## LaScO3(100) with a Mg2GeO4(110) overlayer, lattice match 2
r2SCAN+rVV10 results
work of interfacial separation: 2.97 J m-2
minimum distance across the interface d_min: 1.79 angstrom
potential step due to the interface dipole: 0.584 eV